{"compound": "beta-Si3N4", "space_group": "P63/m", "system": "interstitial O, charge -1, spin 1/2, about Cs symmetry, nucleus: N with 3 Si at 1.72 to 1.79 Å, 2.18 Å from the atom with the most spin", "method": "HSE06 hybrid DFT", "remark": "this charge is never the stable one", "a_iso(¹⁴N) [MHz]": 10.8, "¹⁴N dipolar HFCC A_dip (A∥ = A_iso + 2A_dip) [MHz]": 10.8, "¹⁴N quadrupole coupling constant e²qQ/h [MHz]": -1.40, "electric field gradient asymmetry parameter": 0.35, "atomic spin population (Voronoi partitioning) [electrons]": 0.181, "s-projected spin magnetization within the atom's PAW sphere [electrons]": 0.006}
{"compound": "disilicon dinitride oxide", "space_group": "Cmc2_1, No. 36", "system": "substitutional phosphorus impurity at the silicon site (P_Si), charge 0, spin 1/2, about C1 symmetry, nucleus: N with 2 Si at 1.71 Å and 1 P at 1.81 Å, 1.81 Å from the atom with the most spin", "method": "PBEsol on HSE06 geometries", "remark": "this charge is never the stable one", "a_iso(¹⁴N) [MHz]": 76.1, "¹⁴N dipolar HFCC A_dip (A∥ = A_iso + 2A_dip) [MHz]": 9.33, "¹⁴N quadrupole coupling constant e²qQ/h [MHz]": -2.33, "atomic spin population (Voronoi partitioning) [electrons]": 0.203}